| compound | symmetry | system | theory | remark | result |
|---|---|---|---|---|---|
| EuMg2Bi2 | P-3m1 | +2.4% biaxial strain in the (0001) plane, other dimensions held | PBEsol | - | average nearest-neighbor distance ⟨dNN⟩ 3.053 Å; shortest Bi nearest-neighbour distance 2.973 Å; longest Bi bond length in the first coordination shell 3.373 Å |
| rutile GeO2 | P42/mnm | +3% shear strain between [110] and [001] | PBE | - | average nearest-neighbor distance ⟨dNN⟩ 1.889 Å; shortest O nearest-neighbour distance 1.878 Å; longest O bond length in the first coordination shell 1.950 Å |
| ordered Hf0.5Ti0.5Ge | Pmn21 | at the lattice parameters of HfTiSi2 | PBE | - | average nearest-neighbor distance ⟨dNN⟩ 2.572 Å; ⟨dNN⟩ (Ge site, 9-fold coordination) 2.664 Å |
| WV3O8 | Pmmm | applied [010]–[001] shear of +6.75% | PBE | - | average nearest-neighbor distance ⟨dNN⟩ 1.946 Å; shortest W nearest-neighbour distance 1.928 Å; longest W bond length in the first coordination shell 1.996 Å |
| SnSi3CGe3 | Amm2 | uniaxially strained by +2% along [010], zero transverse strain | PBEsol | - | average nearest-neighbor distance ⟨dNN⟩ 2.242 Å; shortest Ge nearest-neighbour distance 2.399 Å; longest Ge bond length in the first coordination shell 2.671 Å |
| Ag2S (silver sulfide) | Pn-3m | - | PBE | doubtful | average nearest-neighbor distance ⟨dNN⟩ 2.356 Å; length of lattice vector a 5.440 Å; ⟨dNN⟩ (Ag site, 2-fold coordination) 2.356 Å |
| ordered Cd0.5Zn0.5S0.75Se0.25 | R3m | uniaxially strained by +3% along [0001], zero transverse strain | r2SCAN | - | average nearest-neighbor distance ⟨dNN⟩ 2.460 Å; shortest Cd nearest-neighbour distance 2.537 Å; longest Cd bond length in the first coordination shell 2.667 Å |
| Ag3TaSb2O9 | P-3m1 | at the lattice parameters of Na3TaSb2O9 | LDA | - | average nearest-neighbor distance ⟨dNN⟩ 2.104 Å; ⟨dNN⟩ (Ag site, 12-fold coordination) 2.749 Å |
| InGaPAs | R3m | +1% biaxial strain in the (0001) plane, other dimensions held | PBEsol | - | average nearest-neighbor distance ⟨dNN⟩ 2.482 Å; shortest In nearest-neighbour distance 2.553 Å; longest In bond length in the first coordination shell 2.579 Å |
| Hf4CN3 | Cmmm | on the lattice of Ti4CN3 | r2SCAN | - | average nearest-neighbor distance ⟨dNN⟩ 2.127 Å; ⟨dNN⟩ (Hf site, 6-fold coordination) 2.131 Å |
| WGa2B2 | Imm2 | at the lattice parameters of CrGa2B2 | PBE | - | average nearest-neighbor distance ⟨dNN⟩ 2.015 Å; ⟨dNN⟩ (W site, 10-fold coordination) 2.474 Å |
| CoPtCu2 | Cmmm | at the lattice parameters of CoNiCu2 | PBE | - | average nearest-neighbor distance ⟨dNN⟩ 2.483 Å; ⟨dNN⟩ (Pt site, 12-fold coordination) 2.531 Å |
| W2MoReS8 | P-6m2 | applied [1-100]–[11-20] shear of +3% | r²SCAN+D3(BJ) | - | average nearest-neighbor distance ⟨dNN⟩ 2.389 Å; shortest Mo nearest-neighbour distance 2.391 Å; longest Mo bond length in the first coordination shell 2.415 Å |
| ordered Sn0.5Ge0.5S0.5Se1.5 | P3m1 | -2.4% biaxial (0001) strain at constant perpendicular cell length | r²SCAN+D3(BJ) | - | average nearest-neighbor distance ⟨dNN⟩ 2.564 Å; shortest Se nearest-neighbour distance 2.545 Å; longest Se bond length in the first coordination shell 2.642 Å |
| Sn3S4Se2 | - | 2D sheet, under an in-plane biaxial strain of +0.5% | PBEsol | - | average nearest-neighbor distance ⟨dNN⟩ 2.605 Å; distance between the outermost atomic planes 3.096 Å; shortest Se nearest-neighbour distance 2.685 Å; longest Se bond length in the first coordination shell 2.700 Å |
| CdGa2O4 | R3m | +4.5% shear strain between [1-100] and [0001] | PBEsol | - | average nearest-neighbor distance ⟨dNN⟩ 1.961 Å; shortest Ga nearest-neighbour distance 1.845 Å; longest Ga bond length in the first coordination shell 2.074 Å |